According to HSE06, N on Ge's site next to a vacancy of Ge in diamond-cubic Ge (space group Fd-3m) (at the measured lattice, charge 0, spin 1/2, about Cs symmetry, nucleus: Ge with 3 Ge at 2.47 to 2.55 Å, 3.53 Å from the atom with the most spin, mean of 2 alike) (remark: probably depends on the cell's size; sensitive to the k-mesh; the isotropic part lacks core polarization) has a principal HFCC A(⁷³Ge), smallest in magnitude of -31.4 MHz, an intermediate-magnitude principal value of the ⁷³Ge hyperfine tensor of -32.4 MHz and a ⁷³Ge A-tensor eigenvalue of largest magnitude of -37.2 MHz.

At the HSE06 level, Hf on Ge's site next to a vacancy of O in alpha-quartz GeO2 (space group P3121) (charge +1, spin 1/2, about C1 symmetry, nucleus: Ge with 4 O at 1.73 to 1.75 Å, 3.19 Å from the atom with the most spin) (remark: this charge is never the stable one; the isotropic part lacks core polarization) shows a principal HFCC A(⁷³Ge), smallest in magnitude of -23.3 MHz, an intermediate-magnitude principal value of the ⁷³Ge hyperfine tensor of -23.3 MHz and a ⁷³Ge A-tensor eigenvalue of largest magnitude of -26.7 MHz.